Calculated properties

## PdO2 [Pa-3]
SCAN+rVV10 results
volume: 10.9 Å³/atom

## SnSi6C [Pm]
GFN1-xTB (tight binding) results
volume: 19.5 Å³/atom

## CuAl7 [P-1]
DFT (PBEsol) results
phonon-limited resistivity at 300 K: 5.5 μΩ cm

## Hf2TiTe3H6 [Cm]
DFT (PBEsol) results
volume: 12.8 Å³/atom

## HfTeS4 [C2/m]
r2SCAN+D3(BJ) results
volume: 23.6 Å³/atom

## TaMnCrS6 [Cm]
optB86b-vdW results
net moment: 0.65 μB/atom

## Na2AuCoO4 [Cm], +0.75% biaxial strain in the (100) plane
HSE06 hybrid DFT results
net moment: 0.00 μB/atom

## Ba2Pt3Ga [Pmm2]
BEEF-vdW results
energy of formation: -0.81 eV/atom

## Al5As2P3 [R3m], +1.5% biaxial strain in the (0001) plane, other dimensions held
r2SCAN+D4 results
computed smallest direct gap: 2.569 eV

## LuY2N3 [Imm2]
SevenNet-0+D3(BJ) (machine-learned potential) results
remark: without LO-TO splitting
top optical phonon: 574 cm-1

## Zr3SiSe [Cmcm], +2.4% biaxial strain in the (001) plane, other dimensions held
DFT (PBEsol) results
computed band gap: 0.00 eV

## Hf4C3N [Cmmm]
r2SCAN+SOC results
volume: 12.2 Å³/atom

## Zr3S5Te [P3m1], +3% uniaxial strain along [11-20]
MN12-SX results
density of states within about 0.2 eV of the Fermi level: 0.106 states/eV per atom

## SrAl2SnO6 [R-3]
r2SCAN meta-GGA results
mean electron mass: 0.44 m_e

## AlLaSn [P4/nmm]
DFT (PBEsol) results
volume: 25.9 Å³/atom

## HfPd2Ni [I4/mmm]
HSE06 hybrid DFT results
computed band gap: 0.00 eV

## BaRhSnGe2 [I4mm]
r2SCAN meta-GGA results
resistivity from phonons at 300 K (in the basal plane): 25.83 μΩ cm
resistivity from phonons at 300 K (along c): 22.49 μΩ cm
electron-phonon coupling constant λ: 0.365
electrons' mean free path at 300 K: 9.326 nm

## PtS [P4_2/mmc], +1.5% shear strain between [110] and [001]
r2SCAN meta-GGA results
remark: without LO-TO splitting
top optical phonon: 472 cm-1

## CdAl4As4S [R3m]
r2SCAN meta-GGA results
lowest optical phonon at the zone centre (negative if imaginary): 41.70 cm⁻¹
mean lattice thermal conductivity at 300 K: 19.69 W/(m K)
lattice thermal conductivity across the c axis at 300 K: 25.65 W/(m K)
mean lattice thermal conductivity at 300 K with a single isotope of each element: 19.94 W/(m K)

## Sr2GeO4 [P21/m]
r2SCAN+rVV10 results
energy of formation: -2.73 eV/atom

## CuInSn [P21/m]
DFT (PBEsol) results
longitudinal speed of sound in a polycrystal: 3.491 km/s
transverse speed of sound in a polycrystal: 1.698 km/s
elastic Debye temperature: 205.3 K

## Rh
MS2 results
density of states within about 0.2 eV of the Fermi level: 1.173 states/eV per atom
mean Fermi velocity: 6.443 10⁵ m/s

## Hf2TiTaN [P4/mmm]
HSE06 hybrid DFT results
lowest optical phonon at the zone centre (negative if imaginary): 118.9 cm⁻¹

## Ba6MgZnSe8 [R32]
HISS+SOC results
volume: 32.8 Å³/atom